Task: estimate the DFT-r2SCAN result for the (31-1) surface of LaInPb5 (Cm).
Answer: surface energy 0.41 J/m2

Q: What does r2SCAN+rVV10 give for In₉Se₈ (P6₃/mmc) (NSP calculation)?
A: The theoretical band gap is 0.00 eV.

Q: What does DFT-r2SCAN give for Mo₁₇Ti₃FeNiS₃₉ (P1)?
A: The states at Fermi level is 0.14 per eV per atom.

Q: What does DFT-r2SCAN give for TiNa₂N₂ (C2/c)?
A: The bulk modulus is 69 GPa.

Task: estimate the r2SCAN+rVV10 result for Al₂MgSiN₄ (Pmn2₁).
Answer: bulk modulus 201 GPa

Task: estimate the r2SCAN+U result for FeLiAsO₃ (P1).
Answer: density 3.97 g/cm³

Task: estimate the DFT-r2SCAN result for AlGa₂Ge₃As₃O₁₈ (P312).
Answer: theoretical band gap 2.84 eV

Q: What does DFT-r2SCAN give for an Au₁₅Pd₂Sr₂(112̄3) slab (R3̄m)?
A: The surface energy is 0.96 J/m2.

Q: What does DFT-r2SCAN give for NbSn₃OF₁₁ (P1)?
A: The hole self-trapping energy is 1.43 eV and the depth of the self-trapped hole's level is 3.23 eV.

Q: What does DFT-HSE06 give for VSc₂O₅ (Cmcm)?
A: The net moment is 0.00 μB/atom.

Q: What does DFT-r2SCAN give for Tl₂Ti₇B₁₂ (P6̄m2)?
A: The density is 6.67 g/cm³, the energy above competing phases is 47 meV/atom, the cohesive energy is 6.22 eV/atom and the states at Fermi level is 0.28 per eV per atom.

Task: estimate the DFT-r2SCAN result for Ba₂(SO₄)₂·H₂O (P3₁).
Answer: electronic permittivity by r2SCAN 2.50

Q: What does DFT-r2SCAN give for Nb₇Ba₂O₆N₄ (I4/mmm)?
A: The energy of formation is -1.96 eV/atom.

Q: What does DFT-r2SCAN give for ZrPdO₄ (Cmmm)?
A: The net moment is 0.00 μB/atom.

Task: estimate the r2SCAN+rVV10 result for ordered In₀.₅Al₀.₅Te (I4̄2d).
Answer: density 5.01 g/cm³, energy above competing phases 93 meV/atom and cohesive energy 3.21 eV/atom

Task: estimate the DFT-r2SCAN result for Zr₄BaN₆ (P2/c).
Answer: theoretical band gap 1.98 eV

Q: What does DFT-r2SCAN give for NiFeP (P6̄2m)?
A: The shear modulus is 78 GPa and the Young's modulus is 203 GPa.

Task: estimate the r2SCAN+U result for TlCu₃Ni₃GaP₈O₂₈ (P1).
Answer: volume 11.2 Å³/atom

Task: estimate the r2SCAN+rVV10 result for SnLa₃LiTe₃ (Pm3̄m).
Answer: volume 33.7 Å³/atom

Task: estimate the DFT-r2SCAN result for Rh₂Sb (Fm3̄m).
Answer: density 10.08 g/cm³, cohesive energy 4.82 eV/atom and states at Fermi level 0.401 per eV per atom

Q: What does DFT-r2SCAN give for SrLi₂O₂ (Pnma)?
A: The net moment is 0.00 μB/atom.

Task: estimate the HSE06, as a correction to r2SCAN result for the (011) surface of LaY7O12 (C2/c).
Answer: electron affinity by HSE06 1.07 eV and ionisation energy by HSE06 at the most stable face 6.67 eV

Task: estimate the DFT-r2SCAN result for HfSc₂HgS₆ (C2/m).
Answer: net moment 0.00 μB/atom

Q: What does r2SCAN+U give for Os₂Ni₃₇O₄₀ (P1̄)?
A: The energy of formation is -1.15 eV/atom.

Task: estimate the DFT-r2SCAN result for an interstitial H atom (Hᵢ) in zinc-blende gallium monoarsenide (F4̄3m).
Answer: binding energy of one added H atom -1.88 eV, volume that one added H atom takes up 16.4 Å³ and change of the cell's net moment with one H atom added 0.00 μB

Task: estimate the r2SCAN+rVV10 result for Ru2Ir3Pt2B5 (P3m1).
Answer: density 15.06 g/cm³, energy above competing phases 89 meV/atom, cohesive energy 6.88 eV/atom and states at Fermi level 0.47 per eV per atom

Task: estimate the r2SCAN+rVV10 result for Cu₂CaSiS₄ (I4̄2m).
Answer: bulk modulus 66 GPa

Q: What does DFT-r2SCAN give for AlBeCuSiPN₅ (C222₁)?
A: The shear modulus is 140 GPa and the Young's modulus is 349 GPa.

Task: estimate the RPBE result for a TlPdAc(2 1 0) slab (Pnma).
Answer: adsorption energy of C by RPBE 3.33 eV, adsorption energy of CH3 by RPBE 0.80 eV and adsorption energy of C less that of CH3 by RPBE 2.54 eV

Q: What does DFT-r2SCAN give for β-gallium monotelluride?
A: The density is 5.16 g/cm³, the energy above competing phases is -91 meV/atom and the cohesive energy is 2.99 eV/atom.
As measured, GaTe (monoclinic, C2/m) has a density of 5.44 g/cm³.

Q: What does DFT-r2SCAN give for Ga₄Ni₆Y (P6̄m2)?
A: The energy of formation is -0.43 eV/atom.

Task: estimate the HSE06 with spin-orbit coupling where it matters, at 300 K result for BaHfN2 (P4/nmm).
Answer: density-of-states mass of the holes in HSE06 0.97 mₑ